cubic Pt3Mg3Ge4(111) surface (Im-3m, No. 229) by DFT-r2SCAN -> work function 4.06 eV
monoclinic ZnIr5NiLi3 (Cm, No. 8) by DFT-PBEsol -> density 14.12 g/cm³, energy above competing phases 48 meV/atom, states at Fermi level 0.82 per eV per atom
hexagonal W3Zn2O8 (P63mc, No. 186) by r²SCAN+U -> calculated least direct gap 2.74 eV, calculated band gap with spin-orbit coupling 2.61 eV
γ-MoBi2O6 by r²SCAN+U -> density 8.07 g/cm³, energy above competing phases -20 meV/atom; vs experimental value: density 8.26 g/cm³ (γ, observed density)